rev-vdW-DF2 gives Si₂H₆ adsorbed on a silicon-terminated C54 TiSi₂(111) surface already carrying 4.4 CH₃CH(CH₃)O per square nanometer (1.36 nm² of surface per periodic cell) (remark: the surface itself rearranges; the layer rearranges into a lower form than its reference; an adsorbed state may be short-lived; the search may have missed a lower arrangement of the layer) a r(Si–H) within the adsorbate of 1.49 angstrom and a Si-Si bond length of the adsorbed species of 2.35 angstrom.

LAK on r2SCAN geometries gives a Zn atom (bonded to 4 O; 2.60 Å from the defect) at interstitial H (charge +1; as a hydroxyl; nearest metals Ga at 2.4 Å, Zn at 2.6 Å, Ga at 2.6 Å, Ga at 3.1 Å and Zn at 3.1 Å) in amorphous InGaZnO4 (remark: such values missed their lab check; a learned potential made the glass) a ⁶⁷Zn quadrupolar coupling constant C_Q of 23.4 MHz.